According to PBEsol, the band of the O-H stretch of OH bonded to two Hf (one mode per cell) at the reacting site before the step O-H* + SiMe3(NMe2) → O-SiMe3* + HNMe2 on hydroxylated monoclinic HfO2(001) (bridging OH density 7.6 nm⁻²) (slab model with a cell area of 1.1 nm²) (remark: not checked against measurements; rough, from few k-points) has an IR intensity per cell summed over both in-plane directions of 67 km/mol. At the HSE06 ΔSCF on r²SCAN geometries level, an O atom (of a hydroxyl; neighbours Ga at 1.91 Å (which has 5 O), Zn at 2.38 Å (5 O), In at 2.44 Å (4 O); H at 0.988 Å; 0.99 Å from the defect) at interstitial H (charge -1; as a hydroxyl; nearest metals Ga at 2.4 Å, Ga at 2.5 Å, Zn at 2.6 Å, Zn at 2.7 Å and In at 2.8 Å) in a-InGaZnO (In:Ga:Zn = 1:3:2) (remark: a learned potential made the glass; metals trap two of the electrons, and in HSE06 such forms are almost never as stable as charge +1; without the cell's charged background, about 0.2 eV higher per unit of positive charge) shows a ΔEB(O 1s) with respect to the pristine-film O average of -0.25 eV. According to PBEsol ΔSCF on r²SCAN+rVV10 geometries, a Ga atom (in C4H10Ga; bonded to 2 C, and to 2 O of the surface) of reacted GaEt3 (split into C4H10Ga (on O) and C2H5 (on Mo)) on Mo(110), with half a layer of O in threefold hollows (2×1) (coverage 0.89 per nm²) (remark: its lab check passed, but had no case like this; its calibration, in a metal, may not carry over; other products may be lower) has a Ga 2p3/2 BE (vs. EF, one-point calibration to experiment) of 1117.16 eV. At the ωB97M-V/SMD//B3LYP-D4 level, Si–O bond cleavage in Si(OH)2F-OSiH3 (a cluster model of SiO2) by aqueous F⁻ in the presence of NH4⁺ (associative reaction path, 1 M etchant as a preformed complex, 3 added explicit waters) (remark: this method missed its lab check) shows a ΔE_elec of the reactant complex vs. separated reactants of -59.0 kJ mol⁻¹, an electronic energy ΔE of the first TS (formation of the silicon-fluorine bond) with the isolated reactants as zero of -46.7 kJ mol⁻¹, an Eel(adduct intermediate) − Eel(separated reactants) of -76.3 kJ mol⁻¹, an electronic energy change from the isolated reactants to transition state 2 (Si-O bond dissociation) of -9.6 kJ mol⁻¹ and a product complex (PC) electronic energy relative to infinitely separated reactants of -43.2 kJ mol⁻¹. At the RPBE + dilute-defect thermodynamics level, a molybdenum antisite on the silicon site in Mo5Si3 (pentamolybdenum trisilicide) in No. 140 (site of multiplicity 8 and site symmetry m.2m) (remark: not checked against measurements) shows an Arrhenius formation energy at 300 °C at exact stoichiometry of 1.01 eV, an apparent defect formation energy at 300 °C, 0.2 at.% excess Mo of 0.00 eV and an apparent defect formation energy at 300 °C, 0.2 at.% excess Si of 2.59 eV. According to rev-vdW-DF2, the elementary step CH3C(C)O* + * → CH3CO* + C* on Ru(0001) has a r‡(C–C), breaking bond of 1.92 Å, a magnitude of the TS imaginary frequency with the slab atoms held fixed of 341 1/cm, a net QTAIM charge on the adsorbate in the transition state of -0.87 e and a ZPE correction to the forward barrier of -0.04 eV. According to r²SCAN with semicore states, a Ga atom (bonded to 4 O at 1.80 to 1.89 Å) in InGaZnO4 quenched into the amorphous state at 3 K ps⁻¹ (defect-free quenched configuration #8) (remark: such values missed their lab check; a learned potential made the glass; the sign means little, as η is near 1) has a ⁷¹Ga C_Q of 15.5 MHz. At the r²SCAN+rVV10 level, a Si atom (bonded to 4 Br, and to O of the surface) of intact adsorbed SiBr4 on amorphous Al2O3 with 7.2 OH per nm² (coverage 0.90 per nm²) (remark: one small patch, and a learned potential made the glass; the surface is metastable, as it has a lower form; at best metastable, as a reacted form is lower) shows a shortest Si–Br bond of 2.21 Å, a longest Si–Br bond length of 2.47 Å, a silicon–oxygen bond distance to the surface of 1.71 Å and a vertical distance above the highest heavy atom of the adsorbate-free surface of 0.9 Å.